Simulation summary

| formula | space group | case | functional | remark | result |
|---|---|---|---|---|---|
| Ca2In | Cmc21 | - | HSE06 hybrid DFT | doubtful | density of states within about 0.2 eV of the Fermi level 0.317 states/eV per atom |
| tetragonal V₇Cu | I4/mmm, tetragonal | - | OFR2 | - | density of states within about 0.2 eV of the Fermi level 1.185 states/eV per atom |
| tetragonal TaTiSi | P4/nmm, tetragonal | fixed ZrTiSi cell | r2SCAN meta-GGA | - | density of states within about 0.2 eV of the Fermi level 0.539 states/eV per atom |
| hexagonal ordered TaRhGa₀.₅Al₀.₅ | P6̄m2, hexagonal | - | optPBE-vdW | - | density of states within about 0.2 eV of the Fermi level 0.555 states/eV per atom |
| hexagonal CaRh₃Sn₂ | P6/mmm, hexagonal | - | r2SCAN+SOC | doubtful | density of states within about 0.2 eV of the Fermi level 0.363 states/eV per atom |
| tetragonal Ru₄IrPdGe₂ | P4̄m2, tetragonal | - | DFT (PBEsol) | - | density of states within about 0.2 eV of the Fermi level 0.596 states/eV per atom |
| InAu2Sb | P4/mmm | - | SCAN | - | density of states within about 0.2 eV of the Fermi level 0.361 states/eV per atom; mean Fermi velocity 11.40 10⁵ m/s |
| tetragonal FeRh₂Al₃ | P4/mmm, tetragonal | - | SCAN | - | density of states within about 0.2 eV of the Fermi level 0.297 states/eV per atom |
| HfZr | P-6m2 | - | rSCAN | - | density of states within about 0.2 eV of the Fermi level 0.782 states/eV per atom; mean Fermi velocity 3.667 10⁵ m/s |
| As2S2Te | I4/mmm | - | r2SCAN+rVV10 | - | density of states within about 0.2 eV of the Fermi level 0.303 states/eV per atom |
| tetragonal CaCo₂Ge₂ | I4/mmm, tetragonal | fixed CaCo₂Sn₂ cell | AM05 | doubtful: a control may not isolate what it is meant to, or may not be quite as described | density of states within about 0.2 eV of the Fermi level 0.740 states/eV per atom |
| tetragonal YCoC | P4₂/mmc, tetragonal | - | PBEsol+SOC | - | density of states within about 0.2 eV of the Fermi level 0.747 states/eV per atom; largest spin moment on one atom 0.399 μB; largest orbital moment on one atom, in size 0.013 μB |